Simulation summary

Crystal; Symmetry; System; Theory; Computed band gap [eV]; observed
YInTeSe; R3m; (11-20) surface, 4.2 Å film; hybrid DFT (HSE06); 2.33; -
AlSb; F-43m; (110) surface, 8.7 Å film; DFT-PBE; 0.74; bulk AlSb (F-43m): band gap = 1.6 eV (300 K)
Ir₂Co₃(001) slab; Immm, #71; 6.5 Å film; DFT-PBE; 0.00; -
monoclinic sodium hydroxide; -; -; HSE06@PBE; 4.86; -
BeZnO₂; I4̄2d, #122; -; HSE06@PBE; 4.47; -
monoclinic Ga2S3; Cc; (010) surface, 12.8 Å film; DFT-PBEsol; 1.68; bulk Ga2S3 (Cc): band gap = 2.8 eV
SiSe2; I-42d; (110) surface, 6.0 Å film; PBE0@PBE; 3.50; bulk SiSe2 (phase not stated): band gap = 2.4 eV
selenium (Se); Pbam, #55; (110) facet, 14.5 Å film; DFT-PBEsol; 0.00; bulk Se (grey selenium): band gap = 1.8 eV (300 K)
W₃Pd₃SiGe₂; P6̄, #174; -; DFT-PBEsol; 0.00; -
W₂Re(001) slab; Fmmm, #69; 13.3 Å film; DFT-PBE; 0.00; -
ZrSn₃S₈; P3̄m1, #164; -; hybrid DFT (HSE06); 1.46; -
ordered Sn₀.₂₅Si₀.₂₅Ge₀.₅O₂; Immm, #71; -; HSE06+D3(BJ)-ATM; 3.90; -
TaNbO₅; Pmc2₁, #26; -; DFT (LDA); 2.69; -
Pb6S3Se2Te; C2/m; (100) surface, 12.8 Å film; DFT-PBE; 0.91; -
K₂Pb₂Si₂O₇; P3̄, #147; -; DFT-PBEsol; 3.04; -
ordered InSe₀.₅S₀.₅; P3̄m1, #164; atomically thin sheet, 3 layers; HSE06@PBE; 1.60; -